| compound | symmetry | case | functional | remark | result |
|---|---|---|---|---|---|
| Ta4Ni7Ir | C2/m, No. 12 | - | MACE-MPA-0 (machine-learned potential) | - | transverse speed of sound in a polycrystal 2.496 km/s; elastic Debye temperature 350.5 K |
| Cs4Cu3Ag | Pmm2, No. 25 | - | GGA-PBEsol | - | shear modulus (Hill average) 5.04 GPa; Young's modulus (Hill average) 13.21 GPa; highest zone-centre vibration of the computed cell 228.0 cm⁻¹; Poisson's ratio (Hill average) 0.310; longitudinal speed of sound in a polycrystal 1.989 km/s; transverse speed of sound in a polycrystal 1.044 km/s |
| ordered GaP0.4As0.6 | C2, No. 5 | - | GGA-PBEsol | - | formation energy -0.35 eV/atom |
| Ti2MnFeRu4 | I4/mmm, No. 139 | - | r2SCAN+rVV10 | - | volume 13.7 Å³/atom |
| ordered Hg0.5Mg0.5S0.25Te0.5Se0.25 | Amm2, No. 38 | - | r²SCAN | - | mean electron effective mass 0.11 m_e |
| La2Ge2Te | R-3m, No. 166 | - | GGA-PBEsol | - | formation energy -1.12 eV/atom |
| AgIn2Sn | P4mm, No. 99 | - | PET-OMat-S (machine-learned potential) | - | elastic constant C44 1.39 GPa; Poisson's ratio (Hill average) 0.441; longitudinal speed of sound in a polycrystal 2.567 km/s; transverse speed of sound in a polycrystal 0.833 km/s; elastic Debye temperature 96.94 K |
| LiYSe2 | P4/mmm, No. 123 | at the lattice parameters of LiYS2 | HSE | - | calculated smallest direct gap 0.756 eV |
| YAg5 | F-43m, No. 216 | - | r²SCAN | - | volume 19.5 Å³/atom |
| ordered Ba0.25Ca0.75Te | P4/mmm, No. 123 | - | MACE-MPA-0 (machine-learned potential) | - | volume 36.2 Å³/atom |
| Pt2NiSi6 | P-3m1, No. 164 | - | r²SCAN | - | density 7.567 g/cm³; mean distance to the nearest neighbour 2.397 Å; lattice constant a 3.994 Å; lattice constant c 9.805 Å; mean distance from the Pt site to its 8 nearest neighbours 2.482 Å |
| NbSiBi | P4/nmm, No. 129 | - | GGA-PBEsol | without LO-TO splitting | highest zone-center phonon frequency 364 cm-1 |
| Ca4Cu2SbAsBi2 | Cm | - | PET-MAD-S 1.6 (machine-learned potential) | without LO-TO splitting | highest zone-center phonon frequency 246 cm-1 |
| SrCa2LaNi | P4/mmm, No. 123 | - | optB86b-vdW | - | volume 35.1 Å³/atom |
| Ta4CN3 | Pmm2, No. 25 | - | MACE-MPA-0 (machine-learned potential) | - | shear modulus (Hill average) 149.0 GPa; Young's modulus (Hill average) 393.6 GPa; Poisson's ratio (Hill average) 0.321; longitudinal speed of sound in a polycrystal 6.213 km/s; transverse speed of sound in a polycrystal 3.191 km/s; elastic Debye temperature 478.0 K |
| Au2Ag2SnSb | R3m, No. 160 | - | r²SCAN | - | formation energy 0.00 eV/atom |